Computed values

Formula & Symmetry & Case & Functional & Remark & net spin moment [μB/atom] & experiment \\
\hline
NbMoO₅ & Amm2 & at 8 gigapascals & rev-vdW-DF2 & - & 0.1 & - \\
Rh₂Cu & I4/mcm & +1% equibiaxial strain in (100) & DFT (PBE) & - & 0.6 & - \\
CoAgCu3 & I4mm & +1.6% biaxial strain in the (001) plane & DFT (PBEsol) & - & 0.3 & - \\
CaMn4O9 & P4/n & - & PBE+U & - & 0.9 & - \\
Cs2AgMnF6 & Fm-3m & - & DFT (PBEsol) & - & 0.4 & - \\
Na14Ni2O9 & P-3 & - & r2SCAN meta-GGA & - & 0.2 & - \\
CrVSe₄ & Imma & - & r2SCAN meta-GGA & - & 0.6 & - \\
NiPt & P2 & - & DFT-LDA & - & 0.5 & NiPt (disordered, Fm-3m): saturation moment per atom 0.25 μB (disordered, vibrating sample magnetometer) \\
RbNaNiF₄ & I4mm & - & vdW-DF-cx & - & 0.3 & - \\
Fe₃Ni₅ & Pmm2 & +1% equibiaxial strain in (001), other strain components zero & DFT (PBE) & - & 1.4 & - \\
CuCoF₃ & R3̄c & - & r2SCAN meta-GGA & - & 0.6 & - \\
CrTiNbN₃ & P3m1 & - & DFT (PBEsol) & - & 0.4 & - \\
Fe₆PtNi & P4/mmm & - & DFT-LDA & - & 2.1 & - \\
Sr2MoCrO6 & P4/mmm & -1% biaxial strain in the (001) plane & DFT (PBE) & not the ground state & 0.2 & - \\
orthorhombic CrVO₄ & Cmcm & uniaxial strain ∥ [001]: -0.5% & HSE06 hybrid DFT & - & 0.5 & - \\
MnAg2Sn & Fm-3m & - & revPBE+SOC & - & 1.0 & - \\
Ba₂MnFeO₆ & P4/mmm & uniaxial strain ∥ [100]: -2.4% & DFT (PBEsol) & - & 0.7 & - \\
K₆MnTe₄ & P6₃mc & FM state & DFT (PBE) & - & 0.5 & - \\
LiFeP₂O₇ & P2₁ & +3% equibiaxial strain in (001) & DFT (PBEsol) & - & 0.5 & - \\
CoCu & P2/m & - & DFT (PBEsol) & - & 0.8 & - \\
hexagonal Gd₂O₂S & P3̄m1 & - & LAK & - & 2.8 & - \\
FeGa₂Te₄ & P4̄2m & +3% equibiaxial strain in (001), other strain components zero & DFT (PBEsol) & not the ground state & 0.6 & - \\
V₃Mn₃Sn₂ & P6̄m2 & -0.8% equibiaxial strain in (0001) & SCAN & - & 0.6 & - \\
LiVSi₂O₆ & C2/c & - & PBE+U & - & 0.0 & - \\